Calculated properties

With r²SCAN, we obtain for Rh3In2S2 shandite a reflectance (λ = 450 nm) of 42 %, a reflectance (λ = 550 nm) of 46 %, a reflectance (λ = 633 nm) of 52 % and a reflectance (λ = 650 nm) of 53 %.

Calculations on ZrRhIrPt (Pmmm) with r²SCAN yield a reflectance (λ = 450 nm) of 59 %, a reflectance (λ = 550 nm) of 49 %, a reflectance (λ = 633 nm) of 49 % and a reflectance (λ = 650 nm) of 50 %.

With r²SCAN, we obtain for CaMgAuGa (C2/m) a reflectance (λ = 450 nm) of 57 %, a reflectance (λ = 550 nm) of 58 %, a reflectance (λ = 633 nm) of 62 % and a reflectance (λ = 650 nm) of 63 %.

Calculations on Sc2GeS (R-3m) with r²SCAN yield a reflectance (λ = 450 nm) of 38 %, a reflectance (λ = 550 nm) of 44 %, a reflectance (λ = 633 nm) of 43 % and a reflectance (λ = 650 nm) of 44 %.

With r²SCAN, we obtain for Sc6As2P3S (C2/m) a reflectance (λ = 450 nm) of 38 %, a reflectance (λ = 550 nm) of 39 %, a reflectance (λ = 633 nm) of 38 % and a reflectance (λ = 650 nm) of 38 %.

Calculations on LaTi2Pt2 (I4/mmm) with r²SCAN yield a reflectance (λ = 450 nm) of 47 %, a reflectance (λ = 550 nm) of 53 %, a reflectance (λ = 633 nm) of 58 % and a reflectance (λ = 650 nm) of 58 %.

With r²SCAN, we obtain for Sr4InAl3 (Pmm2) a reflectance (λ = 450 nm) of 42 %, a reflectance (λ = 550 nm) of 46 %, a reflectance (λ = 633 nm) of 46 % and a reflectance (λ = 650 nm) of 47 %.

With r²SCAN, we obtain for Sc3IrCu2 (P-3m1) a reflectance (λ = 450 nm) of 34 %, a reflectance (λ = 550 nm) of 45 %, a reflectance (λ = 633 nm) of 43 % and a reflectance (λ = 650 nm) of 44 %.